Calculated properties

* hexagonal BaCaNH [P6₃mc]: TM average volume per atom 19 Å^3/atom
* rhombohedral MgCd₂Sn₂S₅ [R3̄m]: DFT (PBEsol) compression modulus 73 GPa
* monoclinic Ta₃WB₄ [Cm], ordered, space group Cm: MACE-MPA-0 (machine-learned potential) average volume per atom 11 Å^3/atom
* orthorhombic lead metasilicate [Pmmn], lattice fixed to that of PbCO₃: SCAN calculated band gap Eg 3.9 eV
* monoclinic silane [C2/c], under 2 GPa: rev-vdW-DF2 optical transition energy (median) 8.127 eV
* monoclinic Li₂CdSiS₂Se₂ [Pm]: SevenNet-l3i5 (machine-learned potential) average volume per atom 23 Å^3/atom
* tetragonal Nb₄CoP [P4/mcc]: r2SCAN meta-GGA E_f -0.5 eV atom⁻¹
* trigonal In₆P₂AsSb₃ [P3m1]: SevenNet-l3i5 (machine-learned potential) frequency of the lowest Γ-point optical mode (negative values denote imaginary frequencies) 21.91 cm-1
* cubic Cs₂RbRhO₆ [Fm3̄m]: DFT-LDA average volume per atom 18 Å^3/atom
* tetragonal Nb₂MoPt [P4/mmm]: DFT (PBEsol) frequency of the lowest Γ-point optical mode (negative values denote imaginary frequencies) 115.6 cm-1
* tetragonal V₅CuCo₄ [P4/mmm]: PET-OMat-S (machine-learned potential) polycrystalline shear modulus in the Voigt-Reuss-Hill approximation 68.00 GPa, VRH Young's modulus 182.5 GPa, elastic constant C11 328.8 GPa, elastic constant C12 105.4 GPa, elastic constant C13 144.6 GPa, elastic constant C33 287.7 GPa
* monoclinic Cd₂TaN₃ [C2/m], ε_[100] = +1.6%, uniaxial: HSE06 hybrid DFT average volume per atom 13 Å^3/atom